formula	space group	theory	binding energy E_B of the indirect exciton screened by both electronic and ionic polarisation [eV]	lowest exciton binding energy including phonon screening [eV]	radius of the lowest-energy exciton including ionic screening [Å]	relative reduction in the lowest exciton's binding energy due to phonon screening [%]	ħω_ph at 90% of cumulative ionic screening [meV]
orthorhombic CdSiSe₂S	C222₁, #20	r²SCAN	0.0559	0.0559	15.7	42	60